Calculated properties

bare cubic TaN(100), distorted, Cl atom (bonded to Ti, and to Ta of the surface; one of 4 alike) of intact adsorbed TiCl4, coverage 0.65 per nm² | r²SCAN ΔSCF on r²SCAN+rVV10 geometries (remark: not checked against measurements; the thin slab distorts; the surface is metastable, as it has a lower form; the slab is probably too thin, so it may be 0.4 eV off) | Cl 2p3/2 BE shift (after adding the work function of the surface without adsorbates, reference: Cl attached to Ti in TiCl4 vapor): -3.31 eV | Cl 2p3/2 BE shift, initial-state part (adsorbate-free surface WF added, reference: Cl bonded to Ti in gas-phase TiCl4): -1.28 eV | Cl 2p3/2 BE shift due to final-state effects, referenced to Cl bound to Ti in TiCl4 vapor (WF of the adsorbate-free surface added to the BE): -2.03 eV
gaseous aluminium trichloride dimer (Al2Cl6), Cl atom (bonded to Al; one of 4 alike), isolated molecule | all-electron r²SCAN ΔSCF on r²SCAN+rVV10 geometries (remark: its lab check passed, but lacked some of these elements) | ΔBE(Cl 2p3/2) vs. Cl bonded to H in HCl(g): -1.20 eV